First-principles data

We ran r²SCAN+rVV10 on the ligand transfer F* + AlCl(CH3)2 → CH3* + AlFCl(CH3), which hands CH3 to a top Ga atom (originally bonded to 3 F and 2 O) on fluorinated (010)-oriented beta-phase Ga2O3, fluorine areal density 11.6×10¹⁴ cm⁻² (1.37 nm² cell) (remark: the saddle covers only a later part of the step; the saddle may be that of another motion; the surface is metastable, as it has a lower form) and found that its carbon-gallium distance in the transition-state geometry, for the bond that forms is 1.94 Å, its aluminum-fluorine distance in the transition-state geometry, for the bond that forms is 2.35 Å, its r(Al-C) at the TS, bond broken is 3.25 Å, its F-Ga interatomic distance at the saddle point, shorter of two bonds the reaction breaks is 1.76 Å, its F-Ga interatomic distance at the saddle point, longer of two bonds the reaction breaks is 3.27 Å and its ω_imag at the TS, lower bound on its absolute value is 51 cm-1.